First-principles data

Task: estimate the optPBE-vdW result for Bi substituting for Ru in RuN2 (space group Pnnm) (1 in 8).
Answer: DOS within ~0.4 eV of EF 0.425 states/eV per atom

Task: estimate the DFT-PBEsol result for Zr2AlC (space group Cmcm).
Answer: DOS within ~0.4 eV of EF 0.422 states/eV per atom

Q: What does DFT (LDA) give for ordered Hf0.5Zr0.5Ga3 (space group P4/mmm)?
A: The DOS within ~0.4 eV of EF is 0.381 states/eV per atom.

Task: estimate the MS0 result for a Nb atom occupying a W lattice site (Nb_W) (next to 6 V and 2 W) in V3W5 (space group Im-3m) (on 1 of 20 sublattice sites).
Answer: DOS within ~0.4 eV of EF 0.682 states/eV per atom

Task: estimate the r2SCAN+rVV10 result for Sc3NiCu2 (space group Cmmm).
Answer: DOS within ~0.4 eV of EF 0.654 states/eV per atom

Q: What does DFT-HSE06 give for neutral interstitial La (La_i) in MgLa14Bi (space group P4/mmm) (32-atom simulation cell)?
A: The DOS within ~0.4 eV of EF is 1.033 states/eV per atom.

Q: What does DFT-r2SCAN give for Zr3ScIr6In4 (space group Pm)?
A: The DOS within ~0.4 eV of EF is 0.545 states/eV per atom and the alloy formation enthalpy from the R3m parent compounds Sc2Ir3In2 and Zr2Ir3In2 is 2.807 meV per atom.

Task: estimate the v2-sregTM result for Ga substituting for Se in EuSeO3Cl (space group Pnma) (1 in 4).
Answer: DOS within ~0.4 eV of EF 0.674 states/eV per atom, near-EF spin polarization 94.72 %, total spin magnetic moment of the cell 23 μ_B and max. atomic spin moment ms 5.929 μ_B

Task: estimate the v2-sregTM result for NiAg8 (space group I4/mmm).
Answer: DOS within ~0.4 eV of EF 0.419 states/eV per atom

Q: What does r2SCAN+D3(BJ)-ATM give for a neutral Cl vacancy (1-fold site) in K2NbCl6 (space group P4/mnc) (36-atom cell)?
A: The DOS within ~0.4 eV of EF is 0.807 states/eV per atom.

Task: estimate the MS1 result for a Pt atom occupying a Ru lattice site (Pt_Ru) in RuNi7 (space group Fm-3m) (on 1 of 4 sublattice sites).
Answer: DOS within ~0.4 eV of EF 1.071 states/eV per atom, near-EF spin polarization -53.74 %, total spin magnetic moment of the cell 26.63 μ_B and max. atomic spin moment ms 1.196 μ_B

Task: estimate the DFT-r2SCAN result for Sn substituting for Ta (site 1 of 2) in HfTa2MoC4 (space group I-4m2) (10% Sn).
Answer: DOS within ~0.4 eV of EF 0.322 states/eV per atom

Q: What does DFT-HSE06 give for Ti6O (space group P-31c)?
A: The DOS within ~0.4 eV of EF is 0.454 states/eV per atom.

Q: What does WC give for a Si atom occupying a Sb lattice site (Si_Sb) (next to 3 Al, 1 In and 2 Sb) in In2AlSb3 (space group P1) (on 1 of 18 sublattice sites)?
A: The DOS within ~0.4 eV of EF is 0.388 states/eV per atom.

Q: What does DFT-PBEsol give for a Se atom occupying a Te lattice site (Se_Te) in ScPd5Te (space group P4/mmm) (on 1 of 4 sublattice sites)?
A: The DOS within ~0.4 eV of EF is 0.373 states/eV per atom.

Q: What does DFT-r2SCAN give for a S atom occupying a F lattice site (S_F) in BaRhF6 (barium hexafluororhodate(IV)) (space group R-3m) (on 1 of 18 sublattice sites) (remark: doubtful: the cells may differ in a second way, such as a distortion that only some of them made, so their differences needn't come from the stated change)?
A: The DOS within ~0.4 eV of EF is 0.296 states/eV per atom and the near-EF spin polarization is -38.00 %.

Q: What does DFT-PBEsol give for a neutral vacancy on the Ti sublattice (V_Ti) (12-fold site) in Ti6BP2 (space group P-62m) (27-atom simulation cell)?
A: The DOS within ~0.4 eV of EF is 0.675 states/eV per atom.

Q: What does BEEF-vdW give for Hf2PdSi2 (space group C2/m)?
A: The DOS within ~0.4 eV of EF is 0.414 states/eV per atom.

Q: What does DFT-r2SCAN give for a neutral vacancy on the Mo sublattice (V_Mo) (site 2 of 2) in TaWMo2C4 (space group P3m1) (32-atom simulation cell)?
A: The DOS within ~0.4 eV of EF is 0.314 states/eV per atom.

Task: estimate the DFT-r2SCAN result for a Ca atom occupying a Sr lattice site (Ca_Sr) (next to 10 Ag and 8 Zn) in Sr2Ag5Zn5 (space group Pmmm) (on 1 of 4 sublattice sites).
Answer: DOS within ~0.4 eV of EF 0.417 states/eV per atom

Q: What does DFT (LDA) give for a Zr atom occupying a Ti lattice site (Zr_Ti) in Ti2O3 (titanium sesquioxide) (space group Immm) (Zr doping level: 12.5%)?
A: The DOS within ~0.4 eV of EF is 0.484 states/eV per atom.

Task: estimate the r2SCAN+SOC result for an In atom occupying a Ge lattice site (In_Ge) (next to 3 Ge and 1 Sn) in ordered Sn0.6Ge0.4 (space group Cm) (on 1 of 12 sublattice sites).
Answer: DOS within ~0.4 eV of EF 0.140 states/eV per atom

Task: estimate the TASK result for ordered Ta0.5Nb0.5W (space group P4/mmm).
Answer: DOS within ~0.4 eV of EF 0.707 states/eV per atom

Q: What does vdW-DF-cx give for Al substituting for Ti in 1T-TiTe2 (space group P-3m1) (1 in 9)?
A: The DOS within ~0.4 eV of EF is 0.478 states/eV per atom.